Calculated properties

Crystal	Space group	Functional	Remark	Enthalpy of mixing ΔH_mix from the Pm end members Cu4BiAs3S4 and Cu4BiP3S4 [meV/atom]
monoclinic Cu4BiAs2PS4	No. 6	DFT-LDA	doubtful: it includes the strain energy of another functional's geometry	1.729